First-principles data

Ga dangling bond back-bonded to three As atoms near the HfO<sub>2</sub>/GaAs(110) interface, 1.0 Å into the GaAs from interface 2, the lower (110) face of GaAs against HfO2, total charge 0, reaction: Ga• + H2O → Ga-OH + H; HSE06 hybrid DFT (remark: one path at one site in one model; the dangling bond's spin starts on another atom; the released atom ends up bonded, not free; the reactants have a lower arrangement; not checked against measurements); energy of the initial state relative to the neutral dangling bond alone and H2O in the gas 0.18 eV